{"compound": "Cd3ZnSeTe3", "space_group": "R3m", "method": "DFT-r2SCAN", "lowest Γ-point phonon frequency excluding acoustic modes (imaginary reported as negative) [1/cm]": 24.44, "average lattice thermal conductivity at room temperature [W/m·K]": 3.816, "lattice contribution to the thermal conductivity normal to the c axis at room temperature [W/m·K]": 4.131, "orientation-averaged phonon thermal conductivity at room temperature for isotopically pure material [W/m·K]": 3.865}
{"compound": "BNT", "space_group": "P4mm", "method": "r²SCAN+D3(BJ)-ATM", "calculated energy band gap [eV]": 2.81, "lab value": "Na0.5Bi0.5TiO3 (alloy, R3c): optical gap 3.03 eV (ceramic, UV-visible)"}